Simulation summary

At the GW (G0W0@PBE) level, ZnSnO₂ (space group P4mm, tetragonal) shows a calculated band gap of 2.3 eV.